{"formula": "boron arsenide", "sg": "P-6m2", "xc": "hybrid DFT (HSE06)", "calculated smallest direct gap [eV]": 1.043, "measured": "BAs (F-43m): smallest direct gap = 4.12 eV (298 K, ellipsometry)"}
{"formula": "MnFePt2", "sg": "I-4m2", "xc": "DFT-PBEsol", "volume [Å³ per atom]": 13.6}